First-principles data

According to r²SCAN, monoclinic PbGe2F6 (C2/m, monoclinic) has a formation energy per atom of -2.32 eV per atom.